Simulation summary

F on O's site in amorphous InGaZnO4 of low density (5.24 g/cm³), at an O site originally bonded to Ga at 1.80 Å, Ga at 1.87 Å, Zn at 1.95 Å, Fermi level at the conduction band minimum, against ½F2 and ½O2 by HSE06 (relaxed in HSE06) (remark: a learned potential made the glass; not checked against measurements; one site in one model) => energy required to form the defect in charge state +1 -0.57 eV